First-principles data

Crystal	Space group	Functional	Static relative permittivity
NaSnCl3	Pna2_1	r2SCAN+rVV10	13.1
Cs3BiBr6	P4_2/m	r²SCAN	9.4
BaCuF4	Cmc2_1	PBEsol+U	12.8
AgScSe2	P-3m1	r2SCAN+rVV10	22.2